Q: What does optB88-vdW//rev-vdW-DF2 give for CH₃OH* → CH₃O* + H* on Ru(0001) already carrying 9.8 × 10¹⁴ CO/cm² (1.02 nm² of surface per periodic cell) (remark: the same calculation in rev-vdW-DF2 missed its lab check on clean surfaces' barriers; the barrier may be too high, as the path starts above the reactants' lowest state)?
A: The forward barrier Ea,fwd, referenced to the adsorbed reactant is 1.14 eV, the Ea of the reverse step, with the products adsorbed apart as the reference is 1.52 eV and the ΔΔE_TS (covered − clean, each vs. gas phase) is 0.03 eV.

Task: estimate the optB88-vdW//rev-vdW-DF2 result for the reaction MoH2(EtCp)2* → MoH2(cyclo[C(CHCH3)CHCHCHCH])(EtCp)* + H* on Mo(110) precovered with 9.1 NH per nm² (1.75 nm² of surface per periodic cell) (remark: the same calculation in rev-vdW-DF2 missed its lab check on clean surfaces' barriers; the layer rearranges into a higher form than its reference, and a lower one may exist; an adsorbate's ring lies on the surface, and has nearly left its metal; the layer has a lower arrangement that the search missed).
Answer: forward barrier Ea,fwd, referenced to the adsorbed reactant 0.60 eV